{"formula": "tetragonal Mg3GeS4", "sg": "I-42m", "xc": "TM", "average electron effective mass [m_0]": 0.52}
{"formula": "AgGa3", "sg": "P4/mmm", "xc": "PBEsol", "electronic density of states near the Fermi level (within about 0.2 eV) [states/eV per atom]": 0.334, "modulus of rigidity (Hill average) [GPa]": 11.38, "Young's modulus (Voigt–Reuss–Hill average) [GPa]": 32.42, "stiffness matrix element C11 [GPa]": 92.97, "stiffness matrix element C12 [GPa]": 61.44, "stiffness matrix element C13 [GPa]": 57.59}
{"formula": "LuCoC2", "sg": "Amm2", "case": "+2.25% shear strain between [001] and [010]", "xc": "SCAN+rVV10", "remark": "doubtful", "Fermi velocity averaged over the Fermi surface [10⁵ m/s]": 2.577}
{"formula": "tetragonal AlCu2BSe4", "sg": "I-4", "xc": "LDA", "average electron effective mass [m_0]": 0.13}
{"formula": "orthorhombic AgFr4Br3", "sg": "Cmmm", "xc": "PBEsol", "volume [Å³/atom]": 50}
{"formula": "KTlBa2Br6", "sg": "R3", "xc": "HSE06", "formation energy per atom [eV/atom]": -2.1}
{"formula": "MgGeN2", "sg": "R-3m", "case": "-1% uniaxial strain along [11-20]", "xc": "PBEsol", "remark": "without LO-TO splitting", "top zone-centre optical mode [1/cm]": 677}
{"formula": "SrAg4Sb2", "sg": "R-3m", "case": "+2% uniaxial strain along [11-20]", "xc": "PBEsol", "lowest optical-branch frequency at the BZ center (negative for an imaginary mode) [1/cm]": 41.09}
{"formula": "In4NAs3", "sg": "R3m", "case": "-2.4% biaxial strain in the (0001) plane, other dimensions held", "xc": "PBEsol", "lowest optical-branch frequency at the BZ center (negative for an imaginary mode) [1/cm]": 28.75}
{"formula": "tetragonal CaSr4S5", "sg": "I4/mmm", "xc": "HSE06", "bulk modulus B [GPa]": 53}
{"formula": "rhombohedral PtCo3Si4", "sg": "R3", "case": "keeping the Co3NiSi4 lattice", "xc": "vdW-DF3-opt2", "electronic density of states near the Fermi level (within about 0.2 eV) [states/eV per atom]": 0.396}
{"formula": "rhombohedral Rh3Y2Si", "sg": "R-3m", "xc": "PBEsol", "bulk modulus B [GPa]": 159}
{"formula": "orthorhombic Li4Cs2AsSb", "sg": "Pmm2", "xc": "r2SCAN", "remark": "without LO-TO splitting", "top zone-centre optical mode [1/cm]": 436}
{"formula": "orthorhombic Al3In2As3P2", "sg": "Imm2", "xc": "HSE06", "calculated smallest direct gap [eV]": 1.922}
{"formula": "rhombohedral LuNa3Br6", "sg": "R3", "xc": "HSE06", "calculated smallest direct gap [eV]": 5.714}
{"formula": "orthorhombic GaCuV4", "sg": "Cmmm", "xc": "HSE06", "volume [Å³/atom]": 13}
{"formula": "CaYNi2", "sg": "P4/mmm", "xc": "PBEsol", "electronic density of states near the Fermi level (within about 0.2 eV) [states/eV per atom]": 0.558, "Fermi velocity averaged over the Fermi surface [10⁵ m/s]": 4.823, "modulus of rigidity (Hill average) [GPa]": 31.99, "Young's modulus (Voigt–Reuss–Hill average) [GPa]": 82.22, "stiffness matrix element C11 [GPa]": 106.4, "stiffness matrix element C12 [GPa]": 44.72}
{"formula": "K2SeI4", "sg": "I4/mmm", "xc": "SevenNet-0 (machine-learned potential)", "remark": "without LO-TO splitting", "top zone-centre optical mode [1/cm]": 148}
{"formula": "monoclinic Sr2Sb2O2S3", "sg": "C2/m", "case": "(001)-plane biaxial strain: +1.2%", "xc": "PBEsol", "E_strained − E_unstrained [meV atom⁻¹]": 2.077, "mean in-plane stress σ∥ (positive = tensile) [GPa]": 1.274}
{"formula": "TiWSi4", "sg": "F222", "xc": "r2SCAN", "calculated VBM–CBM gap [eV]": 0.0}
{"formula": "tetragonal Al3NiPd2", "sg": "P4/mmm", "xc": "PBEsol", "electronic density of states near the Fermi level (within about 0.2 eV) [states/eV per atom]": 0.361, "intraband plasma frequency ωp (isotropic average) [eV]": 7.189, "ħω_p,ab [eV]": 7.404, "intraband plasma frequency ωp (E ∥ c) [eV]": 6.740, "direction-averaged ρλ [10⁻¹⁶ Ω m²]": 8.524, "ρ0λ within the basal plane [10⁻¹⁶ Ω m²]": 7.962}
{"formula": "cubic InIrTiMg", "sg": "F-43m", "xc": "HSE06", "calculated smallest direct gap [eV]": 1.610}
{"formula": "orthorhombic sodium auride (NaAu)", "sg": "Cmcm", "xc": "r2SCAN", "volume [Å³/atom]": 20}
{"formula": "trigonal Zn2Ba2O2SeTe", "sg": "P3m1", "xc": "PET-OMat-S (machine-learned potential)", "modulus of rigidity (Hill average) [GPa]": 20.43, "Young's modulus (Voigt–Reuss–Hill average) [GPa]": 53.03, "stiffness matrix element C11 [GPa]": 79.41, "stiffness matrix element C12 [GPa]": 38.13, "stiffness matrix element C13 [GPa]": 25.21, "stiffness matrix element C33 [GPa]": 63.37}
{"formula": "trigonal Nb2FeBa3O9", "sg": "P-3m1", "xc": "MS0", "remark": "doubtful: it includes the strain energy of another functional's geometry", "formation energy per atom [eV/atom]": -2.9}
{"formula": "cubic BiLuSr2O6", "sg": "Fm-3m", "xc": "LDA", "remark": "doubtful: it includes the strain energy of another functional's geometry", "formation energy per atom [eV/atom]": -2.7}
{"formula": "hexagonal Al2NiPtTi2", "sg": "P-6m2", "xc": "r2SCAN", "electronic density of states near the Fermi level (within about 0.2 eV) [states/eV per atom]": 0.735, "intraband plasma frequency ωp (isotropic average) [eV]": 4.774, "ħω_p,ab [eV]": 3.152, "intraband plasma frequency ωp (E ∥ c) [eV]": 6.965, "direction-averaged ρλ [10⁻¹⁶ Ω m²]": 9.493, "ρ0λ within the basal plane [10⁻¹⁶ Ω m²]": 20.08}
{"formula": "hexagonal SnAgNi2", "sg": "P6_3/mmc", "xc": "BEEF-vdW", "formation energy per atom [eV/atom]": 0.0}
{"formula": "tetragonal PtNb", "sg": "P4/mmm", "xc": "TPSS", "electronic density of states near the Fermi level (within about 0.2 eV) [states/eV per atom]": 0.597, "Fermi velocity averaged over the Fermi surface [10⁵ m/s]": 6.160}
{"formula": "B2 cobalt monoaluminide", "case": "(111)-plane biaxial strain: +3%", "xc": "EAM (force field)", "remark": "without LO-TO splitting", "top zone-centre optical mode [1/cm]": 306}
{"formula": "orthorhombic Au4Rb4SeS3", "sg": "Imm2", "xc": "PBEsol", "volume [Å³/atom]": 30}
{"formula": "tetragonal Al3BN2P2", "sg": "P-4m2", "xc": "PBEsol", "modulus of rigidity (Hill average) [GPa]": 92.77, "Young's modulus (Voigt–Reuss–Hill average) [GPa]": 231.3, "stiffness matrix element C11 [GPa]": 302.8, "stiffness matrix element C12 [GPa]": 45.05, "stiffness matrix element C13 [GPa]": 115.6}